{"formula": "HfSc3Ga4Sb4 (hafnium scandium gallium antimonide)", "sg": "#107", "xc": "HSE06", "theoretical band gap Eg [eV]": 0.00}
{"formula": "CdSiBr6", "sg": "#148", "xc": "DD-r²SCANH+SOC", "theoretical band gap Eg [eV]": 2.79}
{"formula": "NiWTe (nickel tungsten telluride)", "sg": "#156", "xc": "HSE06", "theoretical band gap Eg [eV]": 0.00}
{"formula": "V2Mn3Al intermetallic", "sg": "#65", "case": "+0.8% uniaxial strain along [100]", "xc": "PET-OMat-S (machine-learned potential)", "cell volume per atom [A^3/atom]": 12.3}
{"formula": "YO", "sg": "P63/mmc", "xc": "PBEsol", "product of resistivity and electron mean free path along the c direction [10⁻¹⁶ Ω m²]": 6.879}
{"formula": "TaSi (tantalum silicide)", "sg": "#198", "xc": "PET-OMAD-S (machine-learned potential)", "cell volume per atom [A^3/atom]": 15.6}
{"formula": "Ta2NbRu intermetallic", "sg": "#123", "case": "-2.25% biaxial strain in the (100) plane", "xc": "HSEsol+SOC", "wavenumber of the lowest-lying optical phonon at the Brillouin zone centre (negative if imaginary) [cm⁻¹]": 130.9}
{"formula": "FePd7 intermetallic", "sg": "#225", "xc": "PBEsol", "electronic density of states near the Fermi level (within about 0.2 eV) [states/eV per atom]": 1.313, "degree of spin polarisation around EF [%]": -31.59, "maximum local spin moment [Bohr magnetons]": 3.380}